DFT results

| crystal | space group | case | theory | result |
|---|---|---|---|---|
| tetragonal NaPb(110) slab | P4/mmm | film 11.9 angstroms in thickness | DFT (PBEsol) | theoretical electronic band gap 0.00 eV |
| rhombohedral Si₂CGe(112̄0) slab | R3m | film 6.7 angstroms in thickness | DFT (PBEsol) | near-Fermi-level density of states (DOS, window half-width ≈ 0.2 eV) 0.321 states/eV per atom |
| tetragonal BaTiO3 | P4mm | neutral O vacancy (2-fold site), 40-atom cell | PBEsol+U | net spin magnetization integrated over the cell 2 Bohr magnetons; maximum site-projected spin moment 0.360 Bohr magnetons |
| orthorhombic Si₂N₂O | Cmc2₁ | Ge_Si, 1/12 substitution | r2SCAN meta-GGA | unit-cell parameter a 8.927 Å; length of lattice vector b 5.523 Å; unit-cell parameter c 4.878 Å; average nearest-neighbor distance at the 4-coordinate dopant site 1.800 Å; relative change in volume per atom 1.274 % |